Calculated properties

Q: What does hybrid DFT (HSE06) give for Hf on In's site next to a vacancy of Ga in InGaZnO4 [P2/m] (Ga and Zn ordered in rows, charge -1, spin 1/2, on the In site with 6 O at a mean 2.19 Å, about C1 symmetry, nucleus: Ga with 5 O at 1.80 to 2.17 Å, 2.17 Å from the atom with the most spin) (remark: the isotropic part lacks core polarization)?
A: The ⁶⁹Ga principal hyperfine coupling constant (smallest in magnitude) is -45.0 MHz, the middle principal value of A(⁶⁹Ga) by magnitude is -45.7 MHz and the ⁶⁹Ga principal hyperfine coupling constant (largest in magnitude) is -47.9 MHz.

Task: estimate the hybrid DFT (HSE06) result for an Al-for-Ga substitution complexed with a N self-interstitial in wurtzite gallium(III) nitride [P6_3mc, hexagonal] (charge 0, spin 1/2, about C1 symmetry, nucleus: Ga with 4 N at 1.91 to 1.95 Å, 2.49 Å from the atom with the most spin) (remark: the isotropic part lacks core polarization).
Answer: ⁶⁹Ga principal hyperfine coupling constant (smallest in magnitude) 149 MHz, middle principal value of A(⁶⁹Ga) by magnitude 152 MHz and ⁶⁹Ga principal hyperfine coupling constant (largest in magnitude) 210 MHz

Task: estimate the hybrid DFT (HSE06) result for a N-for-O substitution in beta-gallia (charge +2, spin 1/2, on the O site with 3 Ga at a mean 1.91 Å, about C1 symmetry, nucleus: Ga with 3 O at 1.81 to 1.84 Å and 1 N at 1.95 Å, 1.95 Å from the atom with the most spin) (remark: the isotropic part lacks core polarization).
Answer: ⁶⁹Ga principal hyperfine coupling constant (smallest in magnitude) -79.9 MHz, middle principal value of A(⁶⁹Ga) by magnitude -87.4 MHz and ⁶⁹Ga principal hyperfine coupling constant (largest in magnitude) -91.8 MHz